Computed values

r2SCAN gives CuAg5 (space group C2/m) an interband imaginary permittivity ε″ at 0.5 eV of 11, an interband imaginary permittivity ε″ at 0.75 eV of 2.8, an interband imaginary permittivity ε″ at 1 eV of 1.1, an interband imaginary permittivity ε″ at 1.25 eV of 0.53, an interband imaginary permittivity ε″ at 1.5 eV of 0.30 and an interband imaginary permittivity ε″ at 2 eV of 0.41.
r2SCAN+rVV10 predicts that Ba2SrSnS4 (space group Imma) has a bulk modulus B_0 of 52 GPa.